Computed values

| Compound | Space group | experimental value | Functional | Shear modulus [GPa] | Tensile modulus [GPa] |
|---|---|---|---|---|---|
| CsF | P63/mmc | CsF (NaCl structure, Fm-3m): shear modulus 9.61 GPa (polycrystal, 298 K, Voigt-Reuss-Hill average of single-crystal constants, from single-crystal elastic constants), Young's modulus 25.41 GPa (polycrystal, 298 K, Voigt-Reuss-Hill average of single-crystal constants, from single-crystal elastic constants) | DFT-r2SCAN | 10 | 27 |
| KNbO2 | P63/mmc, no. 194 | - | DFT-r2SCAN | 97 | 241 |